At the r2SCAN level, tetragonal Mo2 Nb1 Si6 in I4/mmm, tetragonal shows an energy of the cheapest swap of two unlike atoms of 0.16 eV.
At the r2SCAN level, cubic Lu1 Rh7 in Fm3̄m, cubic shows an energy of the cheapest swap of two unlike atoms of 1.25 eV.
According to r2SCAN+rVV10, tetragonal Cu1 In2 Li1 Se4 in I4̄, tetragonal has an energy of the cheapest swap of two unlike atoms of -0.02 eV.
According to r2SCAN, tetragonal Fe14 Ge1 In1 in P4/mmm, tetragonal has an energy of the cheapest swap of two unlike atoms of -0.58 eV.
At the r2SCAN level, rhombohedral Cu1 Rh4 Sc3 in R3̄m, rhombohedral shows an energy of the cheapest swap of two unlike atoms of 0.08 eV.
At the r2SCAN level, monoclinic Al19 Rh6 in C2/m, monoclinic (remark: another defect is cheaper) shows an energy of the cheapest swap of two unlike atoms of 0.91 eV.
According to r2SCAN, orthorhombic B1 Co2 Fe2 Sm1 in Cmm2, orthorhombic has an energy of the cheapest swap of two unlike atoms of -0.04 eV.
At the r2SCAN level, tetragonal Fe3 Pt7 in P4/mmm, tetragonal (elements: metals) shows an energy of the cheapest swap of two unlike atoms of 0.08 eV.
At the r2SCAN level, hexagonal Bi2 Lu6 Ta1 in P6̄2m, hexagonal shows an energy of the cheapest swap of two unlike atoms of 1.58 eV.
According to r2SCAN, monoclinic Ni2 Sc1 Zr2 in C2/m, monoclinic has an energy of the cheapest swap of two unlike atoms of 0.08 eV.
At the r2SCAN+rVV10 level, trigonal Ag2 K1 S4 Sb1 in P3₂21, trigonal shows an energy of the cheapest swap of two unlike atoms of 1.11 eV.
At the r2SCAN level, K2GeAs2 in Ibam shows an energy of the cheapest swap of two unlike atoms of 1.68 eV.
According to r2SCAN+rVV10, BaAs3 in C2/m has an energy of the cheapest swap of two unlike atoms of 2.37 eV.
According to r2SCAN, orthorhombic La3 Pt4 Zn4 in Immm, orthorhombic has an energy of the cheapest swap of two unlike atoms of 1.07 eV.
At the r2SCAN+rVV10 level, AgHg2InSe4 in I-42m (elements: metals) shows an energy of the cheapest swap of two unlike atoms of 0.15 eV.
At the r2SCAN+rVV10 level, orthorhombic As1 Cu1 Te1 in Pnma, orthorhombic shows an energy of the cheapest swap of two unlike atoms of 0.63 eV.
At the r2SCAN level, tetragonal As1 Mg1 Na1 in P4/nmm, tetragonal (elements: metals) shows an energy of the cheapest swap of two unlike atoms of 1.54 eV.
At the r2SCAN+rVV10 level, monoclinic Ag2 In2 S5 Zn1 in Cm, monoclinic shows an energy of the cheapest swap of two unlike atoms of 0.05 eV.
According to r2SCAN, cubic Al1 Fe2 Si1 in Pm3̄m, cubic has an energy of the cheapest swap of two unlike atoms of 0.06 eV.
According to r2SCAN+rVV10, orthorhombic Cd2 Hg1 Se1 Te2 in Cmc2₁, orthorhombic has an energy of the cheapest swap of two unlike atoms of -0.08 eV.
At the r2SCAN+rVV10 level, tetragonal Ag2 Se4 Si1 Zn1 in I4̄, tetragonal shows an energy of the cheapest swap of two unlike atoms of 0.52 eV.
At the r2SCAN level, hexagonal Al3 Au1 Ge2 Mg3 in P6̄2m, hexagonal (elements: metals) shows an energy of the cheapest swap of two unlike atoms of 0.79 eV.
At the r2SCAN level, chalcopyrite AgInSe₂ shows an energy of the cheapest swap of two unlike atoms of 1.04 eV.
According to r2SCAN, tetragonal Mn1 Pt6 Sc1 in P4/mmm, tetragonal has an energy of the cheapest swap of two unlike atoms of 0.10 eV.
According to r2SCAN, tetragonal Ni13 Zn3 in I4/mmm, tetragonal (elements: metals) has an energy of the cheapest swap of two unlike atoms of 0.12 eV.
At the r2SCAN level, orthorhombic Pr1 Rb1 Se3 Zn1 in Cmcm, orthorhombic shows an energy of the cheapest swap of two unlike atoms of 2.00 eV.
At the r2SCAN level, cubic Al1 Co2 Sn1 in Fm3̄m, cubic shows an energy of the cheapest swap of two unlike atoms of 0.33 eV.
According to r2SCAN, tetragonal As4 Ba1 Mn4 Na1 in P4/mmm, tetragonal (elements: metals) has an energy of the cheapest swap of two unlike atoms of 0.04 eV.
According to r2SCAN, orthorhombic Ho5 Os2 Te2 in Cmce, orthorhombic has an energy of the cheapest swap of two unlike atoms of 2.17 eV.
According to r2SCAN, cubic Ho2 Mg1 Te4 in Fd3̄m, cubic has an energy of the cheapest swap of two unlike atoms of 1.27 eV.
According to r2SCAN, orthorhombic Ag1 Ba1 Tb1 Te3 in Cmcm, orthorhombic (remark: another defect is cheaper) has an energy of the cheapest swap of two unlike atoms of 1.88 eV.
According to r2SCAN, LaMnSi in P4/nmm has an energy of the cheapest swap of two unlike atoms of 2.78 eV.